Within DFT (r2SCAN), Al2InGaSe4 (I222) (remark: doubtful: the cell and its end members may not have kept one structure) is found to have an excess enthalpy over a mechanical mixture of I-42m In3GaSe4 and I-42m Al3GaSe4 of -82.23 meV per atom.